DFT results

r²SCAN predicts that a Cr_Mg center in MgZnO2 (Pmc21, No. 26) (ordered phase of the alloy) has a nearest-neighbor Cr-O distance (charge state +1) of 1.91 angstrom, a Cr displacement from the ideal lattice site, charge state +1 of 0.09 angstrom, a nearest-neighbor Cr-O distance (charge state 0) of 1.97 angstrom and a Cr displacement from the ideal lattice site, charge state 0 of 0.01 angstrom. DD-RSH-CAM predicts that a Cr_i center in B-niobium(V) oxide has a nearest-neighbor Cr-O distance (charge state +5) of 1.88 angstrom, a nearest-neighbor Cr-O distance (charge state +3) of 1.92 angstrom, a nearest-neighbor Cr-O distance (charge state +2) of 1.93 angstrom, a nearest-neighbor Cr-O distance (charge state +1) of 1.94 angstrom and a nearest-neighbor Cr-O distance (charge state 0) of 1.94 angstrom.